{"formula": "radium calcium tungsten oxide (Ra₂CaWO₆)", "sg": "Fm-3m", "case": "(110) surface, 6.0 Å film", "xc": "DFT-r2SCAN", "surface energy per unit area [J m⁻²]": 1.0}
{"formula": "SbSeCl", "sg": "P3m1", "case": "sheet, 3 layers", "xc": "TASK", "remark": "doubtful", "ionisation energy [eV]": 4.1}
{"formula": "SnSi3", "sg": "Cm", "xc": "DFT-r2SCAN", "calculated maximum bandgap in the neighbourhood of the Fermi energy [eV]": 0.352, "calculated HOMO-LUMO gap [eV]": 0.352}
{"formula": "InAlNSb", "sg": "P3m1", "xc": "DFT-r2SCAN", "lattice constant a [Å]": 3.914, "lattice parameter c [Å]": 6.521, "ρ [g cm⁻³]": 5.327, "mean NN distance [Å]": 2.158, "minimum distance between any two atoms [Å]": 1.858}
{"formula": "Ir8Cu", "sg": "I4/mmm", "case": "(100) surface, 16.2 Å film", "xc": "DFT-HSE06", "calculated Eg [eV]": 0.0}
{"formula": "Sc₄SnSe₂S", "sg": "Imma", "xc": "PET-MAD-S 1.6 (machine-learned potential)", "volume per atom [A^3/atom]": 21}
{"formula": "calcium platinum phosphide (Ca₂PtP)", "sg": "Amm2", "xc": "r2SCAN+SOC", "remark": "doubtful: it includes the strain energy of another functional's geometry", "formation enthalpy [eV per atom]": -1.1}
{"formula": "Pd₂PtSn₂ intermetallic", "sg": "Cmc2₁", "case": "(100) surface, 8.6 Å film", "xc": "HISS", "work function φ [eV]": 4.7}
{"formula": "lanthanum antimonide (La₂Sb)", "sg": "Pnma", "case": "(001) surface, 21.0 Å film", "xc": "HSE12", "average DOS within approximately ±0.2 eV of the Fermi level [states/eV per atom]": 0.794}
{"formula": "palladium platinum silicide (PdPtSi)", "sg": "P4/nmm", "xc": "DFT (LDA)", "average DOS within approximately ±0.4 eV of the Fermi level [states/eV per atom]": 0.223}
{"formula": "vanadium tin germanide (VSnGe)", "sg": "P3₂12", "xc": "DFT-PBEsol", "energy of mixing ΔE_mix (reference states: VGe₂ and VSn₂, both in space group P6222) [meV per atom]": 51.52, "VRH Poisson's ratio": 0.246, "polycrystalline longitudinal sound velocity [km/s]": 5.289, "transverse wave speed cT in a polycrystalline solid [km/s]": 3.069, "elastic-constant Debye temperature TD [K]": 396.9}
{"formula": "cesium thallium arsenide (Cs₂TlAs)", "sg": "Amm2", "xc": "DFT-PBEsol", "bulk modulus K [GPa]": 14}